Simulation summary

Compound  Space group  System  Method  Remark  Result
the gas-phase ion-pair formation e⁻ + MoO2FCl → MoO2Cl⁺ + F⁻ + e⁻  -  -  PBE0-D3(BJ)//ωB97X-D3(BJ)  not checked against measurements  E$_{th}$ (thermochemical, 0 K) 11.60 eV
Si$_{0.5}$Ge$_{0.5}$(100)(2×1) surface with one hydrogen atom bonded to each end of every dimer  -  surface Ge atom (bonded to H and 2 Ge, and to Sn of the adsorbate; 0.1 Å above the adsorbate-free surface's top heavy atom) beside reacted Sn(NMe2)4 (split into C6H18N3Sn (on Ge) and C2H6N (on Si)), at a coverage of 0.82/nm²  r2SCAN ΔSCF on r2SCAN+rVV10 geometries  its lab check passed, but had no case like this; one random arrangement of the alloy; a 3p hole stands in for the 3d one; other products may be lower  Ge 3d5/2 XPS peak position on a binding-energy scale zeroed at the adsorbate-free surface's vacuum level and calibrated with one measured line 33.84 eV; Ge 3d5/2 BE shift from the substrate signal 0.21 eV; initial-state contribution to the Ge 3d5/2 core-level shift relative to the substrate peak 0.10 eV; final-state (screening) contribution to the Ge 3d5/2 binding energy shift from the substrate line 0.11 eV
C54 TiSi2(001) / 7.7 N atoms per nm² / bcc Mo(110) junction  -  bottom-to-top sequence, commensurate at 4:11 surface unit cells, largest strain 2%, close-packed rows of consecutive crystals misoriented by 13°, indexed with a < b < c  LAK + Landauer transport  the same calculation in r2SCAN missed its lab check on sharp joins of pure metals; an idealized interface; a lower structure may exist  ASR (area-specific resistance) 1.98 fΩ m²; average electron reflection probability R from the lower TiSi$_2$ side 44.5 %; R̄ (incident from top Mo) 73.0 %; G/A (Landauer) 0.2963 ×10¹⁵ S/m²
α-quartz silica  -  substitutional Fe impurity at the Si site, spin-polarized, total moment 3 μB at charge state +1 and 4 μB at charge state 0  HSE06  such values missed their lab check  effective vibrational energy ħΩ of the charge +1 state along the +1/0 configuration coordinate 34 meV; Franck–Condon energy E$_{FC}$ in final charge state 0, from the ground-state geometry of initial charge state +1 1.19 eV; electron–phonon coupling strength (Huang–Rhys factor) in charge state 0, from the geometry of charge state +1 25; effective vibrational energy ħΩ of the charge 0 state along the +1/0 configuration coordinate 38 meV; spectral width of the emission at T = 0 K (e⁻ capture, initial q = +1) 0.65 eV
HfClBr → HfBr + Cl (gas phase)  -  -  ωB97M-V//ωB97X-D3(BJ)  not checked against measurements; spin-contaminated  ΔE$_{diss}$(0 K) 5.30 eV
V_O defect in the interface region of GeO$_2$ on Ge(001)  -  1.9 Å into the amorphous GeO2 from interface 1, total charge 0, reaction: Ge-Ge + H2 → Ge-H + H-Ge  HSE06 + transition-state theory with a kT/h prefactor  one path at one site in one model; may include a change elsewhere in the stack; not checked against measurements  order of magnitude, log10(k/s⁻¹), of the forward rate with zero-point vibrational energy correction at 125 °C -15.6; order of magnitude, log10(k/s⁻¹), of the forward rate with zero-point vibrational energy correction at 400 °C -3.7; log10 of the backward rate constant in s⁻¹, including ZPE correction, at 125 °C -9.4; log10 of the backward rate constant in s⁻¹, including ZPE correction, at 400 °C -0.1
the gas-phase dissociation ZrHF2⁻ → ZrHF + F⁻  -  -  ωB97M-V//ωB97X-D3(BJ)  not checked against measurements  energy of dissociation at 0 K 4.42 eV
amorphous-phase Ga$_2$O$_3$  -  O atom (neighbours Ga at 1.83 Å (which has 4 O), Ga at 1.92 Å (5 O), Ga at 1.93 Å (4 O)), pristine structure from quench run 2, 1 eV line broadening, absolute energy scale set by the measured peak of ZnO  r2SCAN with a full core hole  such values missed their lab check; a learned potential made the glass  O K-edge absorption threshold (taken at a cross-section of 0.25 Mb) 532.83 eV; O K-edge XAS intensity-weighted average energy (IWAE, 528–548 eV) 539.08 eV; energy of the 1st of 4 peaks in the oxygen K-edge X-ray absorption spectrum 534.2 eV; energy of the 2nd of 4 maxima in the oxygen K-edge X-ray absorption spectrum 536.9 eV; O K-edge photoabsorption peak location (no. 3 of 4) 538.7 eV; energy position of peak 4 of 4 in the O K-edge X-ray absorption near-edge structure 546.4 eV
Fe(NO)⁻ + CO dissociation channel of gas-phase Fe(CO)(NO)⁻  -  -  ωB97M-V//ωB97X-D3(BJ)  not checked against measurements; spin-contaminated  energy of dissociation at 0 K 1.19 eV
Si(100)-(2×1), with one F on each dimer atom  -  etch step (*Si)2GeF2 + HF(g) → (*Si)GeF3 + *SiH (HF breaking the Ge-Si back bond; once the site has reacted with 1 F2; Ge in place of the reacting Si atom), 1.18 nm² cell  r2SCAN+rVV10  -  ZPE correction to the activation energy from the adsorbed state -0.13 eV; zero-point energy correction to the transition-state energy, relative to the separated reactants -0.07 eV; zero-point vibrational energy correction to the adsorption energy before reaction 0.06 eV; zero-point energy correction to the reaction energy, from separated reactants to product 0.02 eV
beta-Si3N4  P63/m  Ge on Si's site, neutral, 1e20 defects/cm³  PBEsol (partly with r2SCAN force constants) + T-matrix and Boltzmann transport  the same calculation in r2SCAN missed its lab check; this method makes the pure crystal's conductivity far too high  ⟨τ$_{ph}$-def⁻¹⟩ at 2 THz (IFC perturbation only) 0.078 ns⁻¹; ⟨τ$_{ph}$-def⁻¹⟩ at 3 THz (IFC perturbation only) 0.88 ns⁻¹; ⟨τ$_{ph}$-def⁻¹⟩ at 4 THz (IFC perturbation only) 1.3 ns⁻¹; ⟨τ$_{ph}$-def⁻¹⟩ at 6 THz (IFC perturbation only) 8.6 ns⁻¹; ⟨τ$_{ph}$-def⁻¹⟩ at 8 THz (IFC perturbation only) 32 ns⁻¹; ⟨τ$_{ph}$-def⁻¹⟩ at 12 THz (IFC perturbation only) 41 ns⁻¹
the reaction WO2Cl2* + Al* → WO2Cl* + AlCl* on W(110)  -  -  rev-vdW-DF2  this method missed its lab check; a pose with a barely broken bond is lower; the barrier may be too low, as DFT didn't follow the whole path  E$_{TS}$ − E$_{IS}$, with the reactants adsorbed separately as the initial state 0.21 eV
oxygen vacancy near the a-SiO$_2$/a-InGaZnO$_4$ interface  -  4.1 Å from interface 1 in a-SiO$_2$, coordinated by 2 Si, E$_F$ at the a-InGaZnO$_4$ VBM, chemical potential referenced to O$_2$ molecules  HISS  one site in one model; not checked against measurements  defect formation energy in charge state 0 5.99 eV
the aqueous cleavage of the Sn-O bond of Sn(OH)3-OSn(OH)2CH3 (a cluster model of a tin-oxo resist) by F⁻  -  3 further explicit waters, etchant at 1 mol/L, a path on which the metal first binds the new group  r2SCAN-D4/SMD//B3LYP-D4  this method missed its lab check; the metal has fewer neighbors than in many solids, so may react far more easily than its film; the metal may hold too few waters; ωB97M-V's barriers on metals are below measured ones; forms with a further bridge, which can be much lower, were left out  ΔG‡ at 25 °C (maximum rise in G from the reactants or any prior minimum) 49.8 kJ/mol; log10 of the per-bond transition state theory rate in s⁻¹ at 25 °C in 1 M etchant 4.1
amorphous InGaZnO4 of low density (5.24 g/cm³)  -  O atom (bonded to 1 In, 1 Ga and 1 Zn; 3.19 Å from the defect) at an O vacancy (charge 0; the missing O was bonded to 1 Ga and 2 Zn; nearest metals Ga at 1.6 Å, Zn at 1.7 Å, Zn at 2.1 Å, Zn at 2.9 Å and Ga at 3.0 Å)  HSE06 on r2SCAN geometries  such values missed their lab check; a learned potential made the glass; includes a lasting rearrangement of the glass  oxygen-17 quadrupolar coupling C_Q 4.33 MHz
shandite-type Sn$_2$Ni$_3$S$_2$  -  r2SCAN-relaxed structure  HSE06 + Boltzmann transport with a constant relaxation time  the same calculation in r2SCAN missed its lab check on Hall coefficients for a constant mean free path  initial slope dρ_H/dB of the ordinary Hall resistivity for B ∥ a at 295 K (negative if electron-like) -4.56 ×10⁻¹⁰ m³/C; ordinary weak-field Hall coefficient at 295 K with the field along the c axis (negative for electron-like carriers) -6.62 ×10⁻¹⁰ m³/C; orientationally averaged weak-field ordinary Hall coefficient at 295 K -5.25 ×10⁻¹⁰ m³/C
gaseous ZnCl2(PH3)  -  name: dichloro(phosphine)zinc  ωB97M-V//ωB97X-D3(BJ)  not checked against measurements  IP_vert 10.45 eV; adiabatic EA (anion relaxes to weakly associated fragments) 0.88 eV; VDE of the anionic complex of weakly interacting fragments 2.52 eV
N$_2$/HfSi(210) (Si termination, lattice parameters b < c < a)  -  -  detailed balance with unit sticking on rev-vdW-DF2  this method missed its lab check on binding energies  log₁₀ of the desorption rate coefficient in s⁻¹ at 200 °C 7.8; log₁₀ of the desorption rate coefficient in s⁻¹ at 300 °C 8.9; log₁₀ of the desorption rate coefficient in s⁻¹ at 400 °C 9.8
Mo native oxide, modeled as a-MoO$_3$ with 4.1 OH/nm²  -  reaction O-H* + HfCl4 → O-HfCl3* + HCl at a full inhibitor layer of butylphosphonic acid (bound by BuPO3H2 + OH* → PC4H10O3* + H2O; 3.4 per nm²), less one molecule per cell,, 1.46 nm² supercell, gas pressure 10 Pa  transition-state theory on rev-vdW-DF2//r2SCAN+rVV10  not checked against measurements; a structure isn't fully relaxed; from a constrained structure, not a true saddle; one patch of a glass that a learned potential made; the reference layer relaxed to a lower form; with estimated vibrations  common logarithm of the net per-site reaction rate in s⁻¹ at 150 °C, competition from other reactions ignored 4.2; common logarithm of the net per-site reaction rate in s⁻¹ at 250 °C, competition from other reactions ignored 4.0; common logarithm of the net per-site reaction rate in s⁻¹ at 350 °C, competition from other reactions ignored 3.7
surface dissociation step CH$_3$CN* + * → CH$_2$CN* + H* on Ni/Si-terminated NiSi(111)  -  -  optB88-vdW//rev-vdW-DF2  not checked against measurements  energy of reaction with all species adsorbed separately -0.12 eV
amorphous HfO2 with 6.7 OH per nm²  -  reaction O-H* + Hf(MeCp)2Me(OMe) → O-Hf(MeCp)2(OMe)* + CH4 (Hf(MeCp)2Me(OMe) = methoxo(methyl)bis(methylcyclopentadienyl)hafnium) at a full inhibitor layer of trimethoxy(propyl)silane (bound by Si(nPr)(OMe)3 + H* → SiC5H13O2* + CH4O; 2.5 per nm²), less one molecule per cell,, 1.19 nm² cell, gas at 10 Pa  transition-state theory on HSE06-D3(BJ)//r2SCAN+rVV10  not checked against measurements; a spectator ligand has slipped on or left its metal; one patch of a glass that a learned potential made; with estimated vibrations  lg(k/s⁻¹) for the reaction starting from the adsorbed state, 250 °C -9.3
MoO2Cl2 adsorbed on a free monolayer of WS2  -  coverage 0.72 per nm², intact  r2SCAN+rVV10  not checked against measurements  E$_{slab}$+ads − E$_{slab}$ − E$_{ads}$,free -0.41 eV
amorphous In-Ga-Zn oxide (In:Ga:Zn = 4:2:3)  -  O atom (bonded to 2 In and 1 Zn; 2.97 Å from the defect) at an O vacancy (charge 0; the missing O was bonded to 1 In, 1 Ga and 1 Zn; nearest metals Ga at 1.5 Å, Zn at 1.6 Å, In at 2.1 Å, In at 3.2 Å and In at 3.4 Å)  LAK on r2SCAN geometries  such values missed their lab check; a learned potential made the glass  oxygen-17 quadrupolar coupling C_Q 3.11 MHz
the gas-phase ion-pair formation e⁻ + TMDSO → CH3SiH(O)CH3⁻ + SiHMe2⁺ + e⁻  -  parent molecule: 1,1,3,3-tetramethyldisiloxane  r2SCAN-D4//ωB97X-D3(BJ)  not checked against measurements  E$_{th}$ (thermochemical, 0 K) 9.40 eV
the aqueous cleavage of the Si-N bond of SiF3-NHSiH3 (a cluster model of silicon nitride) by NH2O⁻  -  3 further explicit waters, etchant at 1 mol/L, associative path  PBE0-D3(BJ)/SMD//B3LYP-D4  this method missed its lab check  ΔG of the reactant complex vs. separated reactants (25 °C) -0.6 kJ/mol; relative Gibbs energy of TS1 (Si-N bond forming and H transfer, 25 °C, separated reactants taken as zero) 15.3 kJ/mol; Gibbs free energy at 25 °C of adduct intermediate Int1 referenced to the infinitely separated reactants -43.2 kJ/mol; Gibbs energy of the second transition state relative to the separated reactants (Si-O forms and Si-N breaks, 25 °C) -11.1 kJ/mol; G(INT2, adduct) − G(separated reactants) at 25 °C -62.8 kJ/mol; Gibbs free energy of TS3 (Si-O bond formation) relative to the separated reactants at 25 °C -19.3 kJ/mol
atomic O on O-precovered Rh(111) (5.1 O/nm²)  -  surface cell area 1.57 nm²  r2SCAN+rVV10//rev-vdW-DF2  the same calculation in rev-vdW-DF2 missed its lab check on clean surfaces; the slab's lower magnetic state isn't used; the clean surface's cell may differ in width  adsorption energy relative to that on the clean surface (positive = destabilized) 0.54 eV
gaseous Al(tBu)2  -  name: bis(tert-butyl)aluminium  B2GP-PLYP-D3(BJ)//ωB97X-D3(BJ)  -  adiabatic ionization energy 5.80 eV
gas-phase reaction between ScCl$_3$ and atomic H yielding ScCl$_2$ and HCl by abstraction  -  -  r2SCAN-D4//ωB97X-D3(BJ)  the same calculation in ωB97M-V missed its lab check on activation energies; the saddle lies below the separated products  ΔH‡ (298 K, doublet path, vs. separated reactants) 8.4 kJ/mol
bulk antipolar orthorhombic (Pbca) Hf0.5Zr0.5O2  -  -  r2SCAN+rVV10  not checked against measurements  volume per cation 33.23 Å³; energy with respect to the bulk monoclinic (P21/c) phase 21.6 meV per cation
the gas-phase dissociative electron attachment e⁻ + GeH2(OMe) → GeH2 + OCH3⁻  -  -  PBE0-D3(BJ)//ωB97X-D3(BJ)  not checked against measurements  E$_{th}$ (thermochemical, 0 K) 1.20 eV
fourth intermediate in the aqueous cleavage of the Si-N bond of Si(NH2)2F-NHSiH3 (a cluster model of silicon nitride) by HF2⁻  -  3 further explicit waters, etchant at 1 mol/L, associative path; at this point: adduct  ωB97M-V/SMD//B3LYP-D4  -  WBI(Si–N_leaving) 0.36; partial charge on the central Si from IAO population analysis 1.85 e; IAO charge q(N) of the leaving atom -0.93 e
gaseous Mo(O)H  -  name: hydridooxomolybdenum  ωB97M-V//ωB97X-D3(BJ)  a ground state's spin is unsure  Mo 4d character of the added electron's orbital in the geometry-optimised anion 54 %; O 2p character of the added electron's orbital in the geometry-optimised anion 25 %; residual weight of the relaxed anion's extra-electron orbital after projecting out the occupied free-atom shells 21 %; r$_{rms}$ of the extra electron's orbital in the relaxed anion 1.8 Å